| Crystal | Symmetry | Case | Theory | Remark | Result |
|---|---|---|---|---|---|
| bare Mo(110) slab | - | reaction Ru(tmm)(CO)3 → Ru(tmm)(CO)2* + CO* (Ru(tmm)(CO)3 = tricarbonyl(trimethylenemethane)ruthenium) at a full inhibitor layer of butylphosphonic acid (bound by BuPO3H2 → PC4H10O3* + ½ H2; 5.9 per nm²), less one molecule per cell,, cell footprint 1.54 nm² | rev-vdW-DF2//r²SCAN+rVV10 | not checked against measurements; a structure isn't fully relaxed; from a constrained structure, not a true saddle; the inhibitors move aside, over an unknown barrier; the reference layer relaxed to a lower form | apparent barrier (transition state vs. separated reactants) 6.99 eV; activation barrier from the adsorbed state 7.33 eV; shift of the transition-state energy by the inhibitor, inhibited less uninhibited surface, each at its best site 11.75 eV |
| isolated neutral Ga–Nb atom pair | - | lowest-energy electronic state found | scalar-relativistic r²SCAN | - | HOMO energy at 2.2 Å -3.82 eV; HOMO energy at 2.4 Å -3.72 eV |
| gaseous TeH(SiMe3) | - | - | PBE0-D3(BJ) | - | molecular dipole 2.01 D; HOMO level -6.16 eV; computed HOMO-LUMO energy gap 5.61 eV; E_ZPVE 309.6 kJ/mol; standard molar entropy at 298 K 408 J/(mol K); harmonic frequency of the strongest IR band 861 cm^-1 |
| HfCo2Si2 | I4/mmm | (100) top surface, current in that plane and perpendicular to [010], single crystal with fully diffuse surfaces | r²SCAN + a Boltzmann size-effect model | not checked against measurements; its bulk resistivity comes from a calculation that missed its lab check | resistivity of a 5 nm wide square wire at 295 K 21.1 micro-ohm cm; resistivity of a 10 nm wide square wire at 295 K 14.2 micro-ohm cm; resistivity of a 20 nm wide square wire at 295 K 10.7 micro-ohm cm |
| [Co(NH₂OH)(H₂O)₅]2+ cation in aqueous media | - | octahedral, quartet, ligand bound by 1 O on N, protonated at amine N; ligand, in any protonation state: hydroxylamine | B3LYP-D4/C-PCM with no outer waters | - | bond length from Co to the ligand's O on N 2.001 Å; shortest Co–O(aqua) bond length 2.122 angstrom; longest Co–O(aqua) distance 2.163 angstrom |
| NH3 adsorbed on Al-terminated θ-CuAl2(001) | - | - | r²SCAN+rVV10//rev-vdW-DF2 | the same calculation in rev-vdW-DF2 missed its lab check on binding energies | harmonic Gibbs free energy of adsorption at 10 Pa and 200 °C 0.12 eV; harmonic Gibbs free energy of adsorption at 10 Pa and 300 °C 0.34 eV; harmonic Gibbs free energy of adsorption at 10 Pa and 400 °C 0.56 eV |
| anatase polymorph of TiO₂ with 1 O-site vacancy and substitution of 1 Ti by Be per 8 formula units | - | stress-free P1 structure, lowest-energy arrangement identified | DFT-PBEsol | not checked against measurements | lowest optical phonon frequency at q = 0 (23-atom cell, no non-analytic correction) 80 cm^-1; highest Γ-point optical phonon frequency (23-atom cell, without LO-TO splitting) 952 cm^-1 |
| Si(OH)₃-SiH₃ + 2 HF (aqueous Si–Si cleavage, Si cluster model) | - | 3 additional explicit water molecules, 1 M preassociated etchant, associative pathway | ωB97M-V/SMD//B3LYP-D4 | this method missed its lab check; the change with temperature is unreliable | free energy of activation ΔG_act (80 °C, max. rise from reactants or any prior minimum) 88.2 kJ/mol; log10 of the pseudo-first-order Eyring rate constant per bond in s⁻¹ at 80 °C and 1 mol/L preassociated etchant -0.2 |
| isolated neutral Si–Te atom pair | - | lowest-lying state found, central collision (b = 0), energy in the centre-of-mass frame | scalar-relativistic ωB97M-V | not checked against measurements | r_min at 1000 eV 0.558 angstrom; r_min at 3000 eV 0.3751 angstrom |
| bare W(110) slab | - | reaction SiMe2Cl2 → SiC2H6* + Cl* + Cl* (SiMe2Cl2 = dichlorodimethylsilane), cell footprint 1.13 nm², gas pressure set to 10 Pa | transition-state theory on r²SCAN+rVV10 | this method missed its lab check on sticking probabilities; with estimated vibrations | lg(A/s⁻¹) for the forward reaction of the adsorbed reactant, T = 250 °C 12.1; log10(k/s⁻¹) from the adsorbed state at 250 °C 8.4 |
| adlayer of dmap on Ni-terminated δ-Ni2Si(100) (axes b < a < c) | - | 1.05 nm² cell, dmap: 1-dimethylamino-2-propoxide | optB88-vdW//rev-vdW-DF2 | not checked against measurements | mean formation energy per adsorbate at 1.0 per nm², referenced to CH₄(g), H₂O(g), NH₃(g) and H₂(g) 2.38 eV; mean formation energy per adsorbate at 1.9 per nm², referenced to CH₄(g), H₂O(g), NH₃(g) and H₂(g) 2.65 eV; mean formation energy per adsorbate at 2.9 per nm², referenced to CH₄(g), H₂O(g), NH₃(g) and H₂(g) 2.92 eV; mean formation energy per adsorbate at 3.8 per nm², referenced to CH₄(g), H₂O(g), NH₃(g) and H₂(g) 3.41 eV |
| metal-insulator-metal stack of monoclinic (010) HfO₂ with (001) TiN electrodes | - | O atom (bonded to 2 Hf at 1.95 to 1.97 Å with an angle of 108°; 2.7 Å from the defect's centre; 4.3 Å into the monoclinic HfO2(010) from the electrode's outer plane) at interstitial O (2.1 Å into the monoclinic HfO2(010) from the electrode's outer plane) in a stack | r²SCAN ΔSCF | atoms' shifts narrowly missed their lab check; one small model of the interface; the stack has a lower, rebuilt form; includes a wider rearrangement of the stack; atoms move off their sites; the shift's zero is unsure by a few tenths of an eV | O 1s binding energy shift referenced to the average in defect-free monoclinic HfO₂(010) at 3–5.5 Å from the metal -1.17 eV |
| gaseous MoO2ClBr | - | name: bromochlorodioxomolybdenum | binary-encounter-Bethe (BEB) theory on Hartree-Fock orbitals with an ωB97M-V threshold | not checked against measurements; Hartree-Fock's electronic state may differ from DFT's | total electron ionization cross section at 12 eV 0.126 Å²; total electron ionization cross section at 15 eV 1.08 Å²; total electron ionization cross section at 20 eV 3.76 Å²; total electron ionization cross section at 30 eV 7.75 Å²; total electron ionization cross section at 50 eV 11.2 Å²; total electron ionization cross section at 70 eV 12.1 Å² |
| IrAl | Pm3̄m, cubic | Nᵢ, additional low-energy N_i geometry, neighbors Al ×4 and Ir ×2, nearest perfect-crystal Ir site 1.50 Å away | r²SCAN+rVV10 on rescaled r²SCAN geometries | not checked against measurements; the real crystal is probably full of vacancies, unlike this ideal one | ΔE without ZPE vs. the lowest-energy r2SCAN site (N next to 4 Al and 2 Ir) 0.00 eV |
| the gas-phase dissociative electron attachment e⁻ + AlCl(NHMe) → Al(NHMe) + Cl⁻ | - | - | ωB97M-V//ωB97X-D3(BJ) | not checked against measurements | 0 K thermochemical threshold energy -0.37 eV |
| the aqueous oxidation of the Si-Ge bond of Si(OSiH3)2(GeH3)-GeH3 (a cluster model of SiGe under its native oxide) by peracetic acid | - | 3 further explicit waters, etchant at 1 mol/L, multistep oxidation | PBE0-D3(BJ)/SMD//B3LYP-D4 | this method missed its lab check | reactant-complex free energy at 25 °C, referenced to the free reactants 24.6 kJ/mol; ΔG of the adduct intermediate with respect to the separate reactants at 25 °C 64.0 kJ/mol; Gibbs energy of the second transition state relative to the separated reactants (Ge-O forms, Si-Ge breaks, O-O breaks and 2 H transfers, 25 °C) 73.2 kJ/mol; free energy of the product complex with respect to the isolated reactants at 25 °C -433.0 kJ/mol |